Calculated properties

TiSiC2 (space group P3m1), +3% biaxial strain in the (0001) plane, other dimensions held / DFT (PBEsol) / static dielectric constant κ 19.9
InB₃N₄ (space group P6̄m2, hexagonal) / DFT (r2SCAN) / directional harmonic mean hole mass ⟨1/mh*⟩⁻¹ 0.295 m0
SnZn₂GeO₆ (space group R3, rhombohedral), under biaxial strain of +1.6% in the (101̄0) plane / SevenNet-0 (machine-learned potential) / strain-induced change in total energy 4.855 meV/atom / average in-plane stress (tensile positive) 4.410 GPa
GaCo₂Nb (space group P4/mmm, tetragonal) / DFT (PBE) / D_calc 8.966 g/cc / average distance from each atom to its closest neighbor 2.536 angstrom / lattice parameter along the a axis 2.797 angstrom / c-axis lattice parameter 6.639 angstrom / ⟨d⟩ from the Ga site to its 8 NNs 2.487 angstrom
D022 Al₃Ta, ε = +2% along [001], all other strain components zero / PET-OMat-S (machine-learned potential) / wavenumber of the lowest-lying optical phonon at the Brillouin zone centre (negative if imaginary) 156.3 1/cm
PbCdTe2 (space group P-6m2), at 4.5 GPa / rev-vdW-DF2 (remark: doubtful) / c-axis lattice parameter 18.87 angstrom
IrRu (space group Pm3̄m, cubic) / DFT (PBE) / net magnetization 0.58 Bohr magnetons per atom
Ni₂Co₂GeSi₃ (space group Pm, monoclinic), under biaxial strain of -1% in the (001) plane / DFT (r2SCAN) / calculated E_gap 0.00 eV
Nb₇TaN₈ (space group Fmm2, orthorhombic) / MACE-MPA-0 (machine-learned potential) / V/N 10.9 Å^3/atom
Cd₂STe (space group P3m1, trigonal) / DFT (PBEsol) (remark: doubtful) / elastic constant C44 11.51 GPa / Voigt-Reuss-Hill Poisson ratio ν_VRH 0.376 / vL (polycrystal) 3.476 km/s / S-wave velocity of the polycrystalline material 1.548 km/s / Debye temperature derived from elastic moduli 168.7 K
GeSb₂SeTe₃ (space group Cm, monoclinic), under biaxial strain of -2% in the (010) plane / HSE06@PBE (remark: doubtful: the gap is so narrow that the bands may be crossed or inverted) / calculated lowest direct bandgap 0.153 eV
LuScSi₂O₇ (space group C2, monoclinic) / SevenNet-0 (machine-learned potential) / B0 149 GPa
CsRbSnClI5 (space group Imm2) / DFT (r2SCAN) / lattice parameter along the a axis 8.261 angstrom / unit-cell parameter b 8.316 angstrom / c-axis lattice parameter 11.41 angstrom / D_calc 4.265 g/cc / average distance from each atom to its closest neighbor 3.051 angstrom
Ga6P5As (space group P3m1), +4.5% shear strain between [0001] and [1-100] / DFT (r2SCAN) / strain-induced change in total energy 5.885 meV/atom / shear component of the stress tensor 2.025 GPa
SbO2Br (space group P4/mmm) / MACE-MPA-0 (machine-learned potential) / elastic constant C44 19.66 GPa / Voigt-Reuss-Hill Poisson ratio ν_VRH 0.240 / vL (polycrystal) 5.480 km/s / S-wave velocity of the polycrystalline material 3.206 km/s / Debye temperature derived from elastic moduli 384.5 K
GeSi3O8 (space group C2/m), +2% biaxial strain in the (100) plane / rigid-ion Morse (force field) / strain-induced change in total energy 12.32 meV/atom / average in-plane stress (tensile positive) 11.20 GPa
Al₄P₂AsSb (space group R3m, rhombohedral) / DFT (PBEsol) / V/N 23.0 Å^3/atom
NaCsCl₂ (space group Cmcm, orthorhombic) / DFT (PBE) / D_calc 2.909 g/cc / average distance from each atom to its closest neighbor 2.953 angstrom / lattice parameter along the a axis 4.433 angstrom / unit-cell parameter b 20.52 angstrom / c-axis lattice parameter 5.693 angstrom / ⟨d⟩ from the Na site to its 5 NNs 2.790 angstrom
TaMo3S6Se2 (space group Imm2), +2% uniaxial strain along [100] / PBE+D3(BJ) (remark: doubtful) / density of states within about 0.4 eV of the Fermi energy 0.237 states/eV per atom
In3Al3PSb5 (space group Pm) / PET-OMAD-S (machine-learned potential) / V/N 29.9 Å^3/atom
GaIn₅P₆ (space group P4̄m2, tetragonal) / PET-MAD-S 1.6+D3(BJ) (machine-learned potential) / B0 69 GPa
TiBaPCl (space group R3m, rhombohedral) / DFT (PBE) (remark: doubtful) / density of states within about 0.2 eV of the Fermi energy 0.580 states/eV per atom
Zr₂PbBaO₆ (space group Pmm2, orthorhombic) / DFT (PBE) / calculated E_gap 3.47 eV
GaInS₂ (space group P6₃mc, hexagonal), in the InGaSe₂ lattice / PBE+D3(BJ) / average distance from each atom to its closest neighbor 2.493 angstrom / ⟨d⟩ from the S site to its 3 NNs 2.493 angstrom